With r2SCAN meta-GGA, we obtain for WPt6Ti5 (Cmmm) (on the lattice of WRu6Ti5) an average distance from each atom to its closest neighbor of 2.563 Å and a mean Pt-site bond distance (CN = 8) of 2.664 Å.

Calculations on V₂Rh₃Pt (Cmmm, no. 65) ([010]–[001] shear strain: +4.5%) with r2SCAN meta-GGA yield an average distance from each atom to its closest neighbor of 2.594 Å, a shortest Pt–neighbor distance in the first coordination shell of 2.674 Å and a maximum distance from Pt to its first-shell neighbors of 2.723 Å.

Calculations on MoSi2-type Ti₂Pd (I4/mmm, no. 139) (uniaxial [001] strain of +1.5%, laterally clamped) with r2SCAN meta-GGA yield an average distance from each atom to its closest neighbor of 2.749 Å, a shortest Pd–neighbor distance in the first coordination shell of 2.749 Å and a maximum distance from Pd to its first-shell neighbors of 2.749 Å.

With r2SCAN meta-GGA, we obtain for HfSnS₂Te₂ (Imma, no. 74) (under biaxial strain of +2.4% in the (001) plane, other dimensions fixed) an average distance from each atom to its closest neighbor of 2.668 Å, a shortest Te–neighbor distance in the first coordination shell of 2.899 Å and a maximum distance from Te to its first-shell neighbors of 2.940 Å.

With r2SCAN meta-GGA, we obtain for Li3YAs2 (P-3m1) (on the lattice of Li3AcAs2) (remark: doubtful) an average distance from each atom to its closest neighbor of 2.754 Å.

Calculations on ZrVSi (P-62m, no. 189) (with the lattice vectors of ZrTiSi) with r2SCAN meta-GGA yield an average distance from each atom to its closest neighbor of 2.678 Å and a mean V-site bond distance (CN = 12) of 2.925 Å.

Calculations on Cs₂UO₄ (I4/mmm, no. 139) (under biaxial strain of +2.25% in the (001) plane, other dimensions fixed) with r2SCAN meta-GGA yield an average distance from each atom to its closest neighbor of 2.373 Å, a shortest Cs–neighbor distance in the first coordination shell of 3.195 Å and a maximum distance from Cs to its first-shell neighbors of 3.316 Å.

Calculations on Fe₃N (P6₃22, no. 182) (↑↓↑↓ spin order) with DFT (PBEsol) yield an average distance from each atom to its closest neighbor of 1.877 Å.

With HSE06 hybrid DFT, we obtain for an ultrathin sheet of ScGeBiTe₄ (strained +3% along both in-plane axes) an average distance from each atom to its closest neighbor of 2.983 Å, a geometric thickness (center to center of the outermost atoms) of 10.32 Å, a shortest Sc–neighbor distance in the first coordination shell of 2.876 Å and a maximum distance from Sc to its first-shell neighbors of 3.132 Å.

Calculations on LaSc₃As₄Se₄ (Pm, no. 6) (under biaxial strain of +2.25% in the (010) plane, other dimensions fixed) with HSE06 hybrid DFT yield an average distance from each atom to its closest neighbor of 2.737 Å, a shortest Se–neighbor distance in the first coordination shell of 2.781 Å and a maximum distance from Se to its first-shell neighbors of 3.468 Å.

With r2SCAN meta-GGA, we obtain for In₅AlP₄Sb₂ (P3m1, no. 156) (with the lattice vectors of In₅AlAs₄Sb₂) an average distance from each atom to its closest neighbor of 2.620 Å and a mean P-site bond distance (CN = 4) of 2.624 Å.

Calculations on Ni₃Pd₂CuSn₂ (Pm, no. 6) (with the lattice vectors of Ni₃Au₂CuSn₂) with r2SCAN meta-GGA yield an average distance from each atom to its closest neighbor of 2.609 Å and a mean Pd-site bond distance (CN = 12) of 2.780 Å.

Calculations on Rb₂SnH₅F (I4mm, no. 107) (uniaxial [100] strain of +2.25%, laterally clamped) with HSE06 hybrid DFT yield an average distance from each atom to its closest neighbor of 2.129 Å, a shortest F–neighbor distance in the first coordination shell of 2.175 Å and a maximum distance from F to its first-shell neighbors of 2.175 Å.

With HSE06 hybrid DFT, we obtain for NaLiZnTe₂ (P3m1, no. 156) (under biaxial strain of +3% in the (0001) plane, other dimensions fixed) an average distance from each atom to its closest neighbor of 2.812 Å, a shortest Li–neighbor distance in the first coordination shell of 2.764 Å and a maximum distance from Li to its first-shell neighbors of 3.259 Å.

Calculations on brannerite-type ZnV2O6 (C2/m) (+3% biaxial strain in the (010) plane, other dimensions held) with r2SCAN meta-GGA yield an average distance from each atom to its closest neighbor of 1.753 Å, a shortest O–neighbor distance in the first coordination shell of 1.674 Å and a maximum distance from O to its first-shell neighbors of 1.855 Å.

With rev-vdW-DF2, we obtain for ZrVS2Se2 (P-3m1) (+2% biaxial strain in the (0001) plane, other dimensions held) an average distance from each atom to its closest neighbor of 2.550 Å, a shortest Zr–neighbor distance in the first coordination shell of 2.558 Å and a maximum distance from Zr to its first-shell neighbors of 2.558 Å.

Calculations on Pb2FeMoO6 (Fm-3m) (on the lattice of Ba2FeMoO6) with r2SCAN meta-GGA yield an average distance from each atom to its closest neighbor of 2.150 Å and a mean Pb-site bond distance (CN = 12) of 2.853 Å.

Calculations on chalcopyrite MgSiAs2 (I-42d) (+0.75% shear strain between [100] and [001]) with HSE06 hybrid DFT yield an average distance from each atom to its closest neighbor of 2.419 Å, a shortest Si–neighbor distance in the first coordination shell of 2.353 Å and a maximum distance from Si to its first-shell neighbors of 2.359 Å.

Calculations on Cr₃Re₄ (I4/mmm, no. 139) (with the lattice vectors of Cr₃Mn₄) with r2SCAN meta-GGA yield an average distance from each atom to its closest neighbor of 2.365 Å and a mean Re-site bond distance (CN = 14) of 2.598 Å.

Calculations on TaRh₅ (Cmmm, no. 65) (under biaxial strain of +1% in the (010) plane, other dimensions fixed) with r2SCAN meta-GGA yield an average distance from each atom to its closest neighbor of 2.702 Å, a shortest Rh–neighbor distance in the first coordination shell of 2.695 Å and a maximum distance from Rh to its first-shell neighbors of 2.801 Å.

With r2SCAN meta-GGA, we obtain for La₃Pd₂Ge₄ (C2/m, no. 12) (uniaxial [010] strain of +1%, laterally clamped) an average distance from each atom to its closest neighbor of 2.734 Å, a shortest La–neighbor distance in the first coordination shell of 3.236 Å and a maximum distance from La to its first-shell neighbors of 3.381 Å.

Calculations on V₅B₆ (Cmmm, no. 65) (under biaxial strain of +2.4% in the (001) plane, other dimensions fixed) with r2SCAN meta-GGA yield an average distance from each atom to its closest neighbor of 2.007 Å, a shortest V–neighbor distance in the first coordination shell of 2.237 Å and a maximum distance from V to its first-shell neighbors of 2.377 Å.

Calculations on MoCo₃ (I4/mmm, no. 139) (with the lattice vectors of CrCo₃) with DFT (PBEsol) yield an average distance from each atom to its closest neighbor of 2.436 Å and a mean Mo-site bond distance (CN = 12) of 2.436 Å.

With HSE06 hybrid DFT, we obtain for Ba₄CuAuSb₂ (P4/mmm, no. 123) (with the lattice vectors of Ba₄CuAuAs₂) an average distance from each atom to its closest neighbor of 3.449 Å and a mean Sb-site bond distance (CN = 8) of 3.450 Å.